DFT results

Calculations on a Zn atom (neighbours O at 1.98, 2.06, 2.08 and 2.32 Å; H at 1.71 Å; nearest metal Zn at 2.82 Å; 1.71 Å from the defect) at interstitial H (charge -1; as H on metal; nearest metals Zn at 1.7 Å, Zn at 1.8 Å, In at 2.7 Å, Zn at 2.7 Å and Zn at 2.9 Å) in amorphous InZnO_x (In/Zn = 1/3) with DFT (r2SCAN) (remark: not checked against measurements; a learned potential made the glass; usually not the lowest form at this charge; without the cell's charged background, about 0.2 eV higher per unit of positive charge; with the core hole its sign may differ) yield a Zn 1s binding energy shift without final-state effects, relative to the Zn average in the defect-free film of 0.42 eV and an initial-state ΔBE(Zn 1s) vs. the same atom without the defect of 0.39 eV.

With r²SCAN-D4/SMD//B3LYP-D4, we obtain for the reaction in water with H2O2 and Sn(OH)3(OSn(OH)3) as reactants and Sn(OH)3(OOH) and Sn(OH)4 as products (pure water as a continuum only, non-dissociated solutes at 1 mol/L) (remark: checked against only a few measurements) a ΔG of reaction (25 °C) of 5.0 kJ mol⁻¹.

Calculations on N in place of one Si atom 5.1 Å below the Si-terminated C49-TiSi2(021) surface (axes a < c < b, N relaxes off the site) with r²SCAN+rVV10 on rescaled rev-vdW-DF2 geometries (remark: the same calculation in rev-vdW-DF2 missed its lab check on pure metals; the real surface would probably be partly covered by its own adatoms) yield a ΔE_sub (N from NH3(g) − 3/2 H2(g), Si to Si(s)) of 2.99 eV.

Calculations on a C atom (in CH5GaN; bonded to 3 H and Ga) of the adsorbed product of the step N-GaMe2* + NH3 → N-GaMe(NH2)* + CH4 (earlier: GaMe3 binds at N-H and loses Me as CH4) on NH2- and NH-covered beta-phase Si3N4(0001) (6.0 and 6.0 per nm², respectively) (surface concentration Γ = 0.67 nm⁻²) with r²SCAN+rVV10 (remark: the product may have lower forms) yield a C-H bond distance of 1.09 Å, a C-Ga bond distance of 1.99 Å and a perpendicular height above the outermost heavy atom of the adsorbate-free substrate of 2.0 Å.

Calculations on the H⁻ + C2H3F dissociation channel of isolated CH3CHF⁻ (parent molecule: 1-fluoroethyl radical) with ωB97M-V//ωB97X-D3(BJ) (remark: not checked against measurements) yield a ΔE of dissociation at 0 K of 0.86 eV.

With transition-state theory on rev-vdW-DF2//r²SCAN+rVV10, we obtain for tetraisopropoxohafnium adsorbed on a full inhibitor layer of acetic acid (bound by AcOH → C2H3O2* + ½ H2; 7.4 per nm²) on W(110) (clean surface) (cell footprint 1.48 nm²) (remark: not checked against measurements; with estimated vibrations) a lg(k_des/s⁻¹), molecular desorption, T = 150 °C of 12.2.

Calculations on Cl on O's site in amorphous InGaZnO4 (at an O site originally bonded to Ga at 1.83 Å, Zn at 1.93 Å, Zn at 1.96 Å, Fermi level at the conduction band minimum, against ½Cl2 and ½O2) with hybrid DFT (HSE06) (remark: a learned potential made the glass; not checked against measurements; one site in one model) yield an energy of formation for charge state +1 of 1.01 eV.

With LAK on r²SCAN geometries, we obtain for an O vacancy (charge +1; the missing O was bonded to 2 In and 1 Ga; nearest metals Ga at 1.8 Å, In at 2.5 Å, In at 2.5 Å, Zn at 2.9 Å and Ga at 3.0 Å) in amorphous multicomponent oxide with In, Ga and Zn cations in a mole ratio of 2:3:1 (remark: not checked against measurements; a learned potential made the glass; it may ionize in a larger cell; this form is never the stable one in HSE06) a standard deviation of the full EPR spectrum due to In, Ga and H hyperfine splittings of 119.3 mT, a standard deviation of the full EPR spectrum due to In, Ga and H hyperfine splittings excluding the largest-contributing nucleus of 45.2 mT and a normalized participation ratio of the spin density (~170-atom cell) of 0.035.

With LAK on r²SCAN geometries, we obtain for an In atom (with a share of the trapped electrons; neighbours O at 2.16, 2.16 and 2.17 Å; nearest metal Ga at 2.75 Å; 1.55 Å from the defect) at an O vacancy (charge 0; the missing O was bonded to 1 In and 2 Ga; nearest metals In at 1.6 Å, Ga at 1.7 Å, Ga at 2.1 Å, Ga at 3.5 Å and Ga at 3.7 Å) in amorphous In-Ga-Zn oxide (In:Ga:Zn = 1:2:1) (remark: such values missed their lab check, which had only other elements; a learned potential made the glass) a ¹¹⁵In C_Q of -392 MHz and an electric field gradient asymmetry parameter of 0.34.

With HSE06-D3//r²SCAN+rVV10, we obtain for HfCp2Me2 adsorbed on bare α-MoO3(010) (0.77 intact molecules per nm²) (remark: not checked against measurements; the program warned about an electronic state; partly dissociated, with a bond stretched by over 18%; the gap nearly closes, so it's sensitive to the cell and method; at best metastable, as a reacted form is lower in r2SCAN+rVV10) a binding energy to the surface (negative if bound) of -1.58 eV.

Calculations on gaseous VI⁺ (cation of: vanadium monoiodide) with ωB97M-V//ωB97X-D3(BJ) yield a ground-state spin multiplicity (2S + 1) of 4.

With LAK, we obtain for SnCuLa (P63/mmc, #194) (geometry optimized at the r²SCAN level) a ballistic conductance per unit area across the (0001) plane of 0.0768 ×10¹⁵ S/m², a ballistic conductance per unit area across the (10-10) plane of 0.143 ×10¹⁵ S/m², a ballistic conductance per unit area across the (11-20) plane of 0.146 ×10¹⁵ S/m² and a ballistic conductance per unit area across the (10-11) plane of 0.137 ×10¹⁵ S/m².

Calculations on gaseous PtMe3(OH) (name: hydroxotrimethylplatinum) with ωB97M-V//ωB97X-D3(BJ) yield a Pt(5d) character of the attached electron's orbital after anion fragmentation of 46 %, a Pt(6s) character of the attached electron's orbital after anion fragmentation of 43 %, a C(2p) character of the attached electron's orbital after anion fragmentation of 7 % and a root-mean-square radius of the orbital occupied by the excess electron in the dissociated anion of 1.6 Å.

With hybrid DFT (HSE06), we obtain for H at an interstitial site in amorphous In-Ga-Zn oxide (In:Ga:Zn = 3:1:2 at. ratio) (mean over sites, E_F = E_c, versus ½H2) (remark: a learned potential made the glass; not checked against measurements; some of its traps are shallow in r2SCAN, and may ionise in a larger cell) an energy of formation for charge state -1 of 0.89 eV.

Calculations on an oxygen–platinum defect pair (O(i)–Pt(Si)) in Si (charge +1, spin 1/2, about Cs symmetry, nucleus: Si with 4 Si at 2.35 to 2.37 Å, 6.03 Å from the atom with the most spin, mean of 2 alike) with PBEsol on HSE06 geometries (remark: probably depends on the cell's size) yield an integrated spin magnetization in the atom's Voronoi volume of 0.018 electrons.

Calculations on a slab model of the orthorhombic Pca21 HfO2 (111) surface (free-standing, 3 cation layers) (polar c axis, bare surfaces) with one-shot HSE06 on r²SCAN+rVV10 orbitals and geometries (remark: this method missed its lab check; the k-mesh can miss a band edge) yield a bulk-based ionization potential (IP) of the positive polar face of 7.58 eV and a bulk-referenced ionization potential of the negatively polarized surface of 8.76 eV.

Calculations on the reaction Si-N + H2O → Si-OH + H-N of one molecule with one Si-N bond in amorphous hydrogenated silicon-rich nitride (SiN:H) with 13 atomic percent hydrogen (simulation cell Si52N56H16) (scission of a representative 1.71 Å bond, with 4 N around the attacked silicon and 3 Si around the leaving nitrogen, whose other bonds lie 105° and 117° from it) with r²SCAN+rVV10 (remark: this method missed its lab check on reaction energies; the glass is a bond-switching model; other bonds change too; the attacked bond doesn't fully break) yield a Gibbs energy of reaction Δ_rG (25 °C, all partial pressures 1 bar) of 0.83 eV, a Gibbs energy of reaction Δ_rG (400 °C, all partial pressures 1 bar) of 1.49 eV and a Gibbs energy of reaction Δ_rG (900 °C, all partial pressures 1 bar) of 2.34 eV.

With r²SCAN+rVV10 on rescaled PBEsol geometries, we obtain for the A step (close-packed, with a square microfacet) on the (111) surface of Ir (Fm-3m) (unreconstructed, one layer high, from the vicinal (557) surface with terraces 13.3 Å wide) (remark: this method missed its lab check) a step energy per repeat unit along the edge of 734 meV and a formation energy per unit length of step edge of 269.9 meV/Å.

Calculations on the aqueous cleavage of the Sn-O bond of Sn(OH)3-OSn(OH)2CH3 (a cluster model of a tin-oxo resist) by F⁻ (3 added explicit waters, c(etchant) = 1 mol/L, via initial addition of the new group to the metal) with ωB97M-V/SMD//B3LYP-D4 (remark: this method missed its lab check; includes the metal's uptake of water; the metal may hold too few waters; forms with a further bridge, which can be much lower, were left out) yield a Gibbs free energy of the reactant complex relative to the separated reactants at 25 °C of -21.8 kJ mol⁻¹, a G(TS1) − G(separated reactants) for Sn–F bond formation with H transfer at 25 °C of -8.4 kJ mol⁻¹, a ΔG(separated reactants → intermediate) at 25 °C, with the bond still intact and a new ligand other than water on the metal of -69.6 kJ mol⁻¹, a Gibbs free energy of TS2 (Sn–O bond cleavage) relative to the separated reactants at 25 °C of -19.1 kJ mol⁻¹ and a ΔG(separated reactants → product complex) at 25 °C of -32.5 kJ mol⁻¹.

With r²SCAN+rVV10, we obtain for HCOOH adsorbed on the Mo(110)(2×1)-O surface with O in threefold hollows at 1/2 ML (0.89 intact molecules per nm²) (remark: at best metastable, as a reacted form is lower in r2SCAN+rVV10) a q_ads (Bader, net) of 0.00 e and a change in surface work function due to the adsorbate of -0.67 eV.

With ωB97M-V//ωB97X-D3(BJ), we obtain for the dissociation of gaseous TeO2F2⁺ into TeO2F and F⁺ (remark: not checked against measurements) a ΔE of dissociation at 0 K of 8.65 eV.

Calculations on a rutile TiO2/HfO2 (110) superlattice (1/3 cation-plane stacking, zero stress, Pm symmetry, ideal rutile axes a ≤ b) with DFT (PBEsol) (remark: the same calculation in r2SCAN+rVV10 missed its lab check; the cell is polar, so this may be a frozen ferroelectric's response; undoped rutile TiO2 comes out much too soft) yield a soft-mode frequency ω_s in the a direction of 193 1/cm, a frequency of the b-polarised soft phonon of 193 1/cm, a polar soft-mode frequency ω_SM along c of 246 1/cm, a fraction of the a-axis ionic permittivity due to the soft mode of 0.25, a proportion of the ionic dielectric response along b arising from the soft phonon of 0.25 and a soft-mode fraction of the ionic dielectric constant along c of 0.18.

With r²SCAN+rVV10, we obtain for an unsupported (001) nanosheet comprising 6 cationic layers of m-ZrO2 (P21/c) (under +3% biaxial strain, clean surfaces) (remark: this method missed its lab check) a percent change in the distance between cation planes 1 and 2 with respect to the bulk (counting inward from each surface and averaging the two) of 4.8 %, a percent change in the distance between cation planes 2 and 3 with respect to the bulk (counting inward from each surface and averaging the two) of 2.1 % and a percent change in the distance between cation planes 3 and 4 with respect to the bulk (counting inward from each surface and averaging the two) of 2.2 %.

With DFT (r2SCAN), we obtain for a Zn atom (bonded to 4 O; 3.44 Å from the defect) at an O vacancy holding one H (charge -1; as H on metal; the missing O was bonded to 4 Zn; nearest metals Zn at 1.4 Å, Zn at 1.6 Å, Zn at 1.8 Å, Zn at 2.2 Å and Zn at 3.6 Å) in amorphous GaZnO_x (Ga/Zn = 1/5) (remark: not checked against measurements; a learned potential made the glass; metals trap two of the electrons, and in HSE06 such forms are almost never as stable as charge +1; without the cell's charged background, about 0.2 eV higher per unit of positive charge; with the core hole its sign may differ) a Zn 1s binding energy shift without final-state effects, relative to the Zn average in the defect-free film of 0.34 eV and an initial-state ΔBE(Zn 1s) vs. the same atom without the defect of 0.03 eV.